Calculated properties

formula & functional & remark & Ru-C bond length in the transition state (breaking bond) [Å] & ν$_{imag}$ of the transition state (magnitude, slab frozen) [cm-1] & transition-state net Bader charge of the adsorbate [e] & zero-point energy correction to the forward activation energy [eV] \\
\hline
RuO(C$_{2}$H$_{5}$)F$_{3}$* → RuOF$_{3}$* + C$_{2}$H$_{5}$* on Ru(0001) & rev-vdW-DF2 & further bonds break past the saddle & 2.51 & 196 & -1.61 & -0.05 \\